Simulation summary

ScGe2TaO8 (I-4)
functional: HSE06+BSE
binding energy of the lowest direct exciton: 0.721 eV
energy of the lowest bright exciton: 4.554 eV
refractive index at 589 nm with excitons: 2.233

Sr3Ti2ZrO9 (P-3m1)
functional: G0W0+BSE
binding energy of the lowest direct exciton: 0.582 eV
energy of the lowest bright exciton: 3.949 eV
refractive index at 589 nm with excitons: 2.228